DFT results

* (101)-oriented alpha-cristobalite SiO2 with 4.9 Q3 Si-OH surface sites per nm², band of the bend of OH bonded to Si (mixed with the Si-O stretch of OH bonded to Si; 3 modes per cell) at the reacting site after the step O-H* + MoCl5 → O-MoCl4* + HCl, 1.6 nm² surface cell: r2SCAN+rVV10 (remark: such values missed their lab check in r2SCAN+rVV10; the product may have lower forms) intensity-weighted ⟨ν̃_harm⟩ 876 1/cm